Task: estimate the r²SCAN+rVV10 result for BaIn3Bi [I4mm, No. 107].
Answer: mean atomic volume 32.4 Å³ per atom

Task: estimate the r²SCAN+rVV10 result for La2Si2I [Imma].
Answer: mean atomic volume 29.3 Å³ per atom

Task: estimate the r2SCAN result for Y2Ru5Ga9 [I4/mmm, No. 139].
Answer: mean atomic volume 15.7 Å³ per atom

Task: estimate the r2SCAN result for PtSO4 [C2/c].
Answer: mean atomic volume 14.3 Å³ per atom